Simulation summary

Q: What does PBEsol+D3(BJ) give for Cs2AgAuCl6 (Fm-3m, No. 225)?
A: The density of states within about 0.2 eV of the Fermi energy is 0.227 states/eV per atom.

Q: What does DFT-PBEsol give for GaAl2 (P-3m1, No. 164)?
A: The density of states within about 0.2 eV of the Fermi energy is 0.386 states/eV per atom.